At the PBEsol level, monoclinic K2CdPbO4 in P2/m shows a bulk modulus of 83 GPa.